Computed values

Q: What does r2SCAN give for H1 La1 N1 Ni1 (space group No. 47)?
A: The ρ$_{calc}$ is 7.00 g cm⁻³, the E$_{coh}$ per atom is 4.69 eV/atom and the density of states at the Fermi level is 0.439 per eV per atom.